First-principles data

[transition-state theory on HSE06-D3(BJ)//r2SCAN+rVV10] adatom-reconstructed clean Si(111)-2×2, reaction Si2H6(g) → Si2H5* + H* (dissociative adsorption; Si2H5 goes to the Si rest atom and H to the Si adatom) at an adatom and the nearest rest atom (bare Si and bare Si), 1.54 nm² simulation cell (remark: r2SCAN+rVV10 missed its lab check on barriers; a lower path may exist): log10 of the rate of crossing the barrier in s⁻¹ (from the gas at 1 Torr, per free site, 400 °C) = 1.3, log10 of the rate of crossing the barrier in s⁻¹ (from the gas at 1 Torr, per free site, 600 °C) = 1.5, log10 of the rate of crossing the barrier in s⁻¹ (from the gas at 1 Torr, per free site, 800 °C) = 1.7, log10 of the rate of crossing the barrier in s⁻¹ (from the gas at 1 Torr, per free site, 1000 °C) = 1.9, log10 of the rate constant of crossing the barrier in s⁻¹ (from the adsorbed state, 400 °C) = 7.6, log10 of the rate constant of crossing the barrier in s⁻¹ (from the adsorbed state, 600 °C) = 8.6